Calculated properties

Task: estimate the r2SCAN result for a Zn atom (bonded to 5 O; 3.99 Å from the defect) at an O vacancy holding one H (charge +1; as H on metal; the missing O was bonded to 1 Ga and 2 Zn; nearest metals Zn at 1.7 Å, Zn at 1.9 Å, Ga at 2.4 Å, Zn at 2.8 Å and Zn at 2.8 Å) in amorphous gallium-zinc oxide (1:5 Ga:Zn) (remark: such values missed their lab check; a learned potential made the glass).
Answer: zinc-67 quadrupolar coupling C_Q -22.6 MHz and EFG tensor asymmetry 0.69

Q: What does r2SCAN give for a substitutional palladium impurity at the zinc site (Pd_Zn) in sphalerite ZnSe (remark: this charge state isn't settled)?
A: The nearest-neighbour Pd–Se distance, charge state +1 is 2.50 angstrom and the off-center distance of the Pd dopant, charge state +1 is 0.06 angstrom.